First-principles data

Task: estimate the DD-r²SCANH result for CAS2 [P-3, trigonal].
Answer: calculated direct gap E_g,dir 9.121 eV

Q: What does HISS+SOC give for BaRhO6I [P312, trigonal] (+4.5% shear strain between [11-20] and [0001])?
A: The calculated direct gap E_g,dir is 4.454 eV.

Q: What does HSE06 give for BaCaBeSb2 [Cmc2_1, orthorhombic] (-0.8% biaxial strain in the (100) plane)?
A: The calculated direct gap E_g,dir is 0.768 eV.

In the lab, NaBr (Fm-3m) shows a band gap of 7.7 eV (single crystal).
Q: What does HSE06@PBE give for rock-salt sodium bromide?
A: The calculated direct gap E_g,dir is 5.310 eV.

Q: What does HSE06 give for Sr3Ag2Mg2P4 [P-3m1, trigonal]?
A: The calculated direct gap E_g,dir is 1.286 eV.

Task: estimate the HSE06 result for CsRb3TeHI [Imm2, orthorhombic] (+1.5% shear strain between [100] and [010]).
Answer: calculated direct gap E_g,dir 2.848 eV

Q: What does HSE06 give for LaNaSeTe [R-3m, rhombohedral]?
A: The calculated direct gap E_g,dir is 3.192 eV and the harmonic mean of the directional hole effective masses is 1.291 mₑ.

Task: estimate the PBE0 result for germanium monohydride [R-3m, rhombohedral] (on the lattice of SiH).
Answer: calculated direct gap E_g,dir 3.254 eV

Task: estimate the HSE06 result for PtSnSeS2 [C2/m, monoclinic] (-2.25% biaxial strain in the (010) plane).
Answer: calculated direct gap E_g,dir 2.039 eV

Task: estimate the GLLB-SC result for Ga4BP5 [I-4, tetragonal] (on the lattice of Ga4BAs5).
Answer: calculated direct gap E_g,dir 2.306 eV

Task: estimate the PBEsol result for MgCd2Se2Te [Cm, monoclinic].
Answer: calculated direct gap E_g,dir 0.931 eV

As measured, unstrained SnO2 (tetragonal, P42/mnm) has a band gap of 3.6 eV.
Task: estimate the rMGGAC result for rutile SnO2 [P42/mnm] (+3.6% biaxial strain in the (110) plane, other dimensions held).
Answer: calculated direct gap E_g,dir 1.411 eV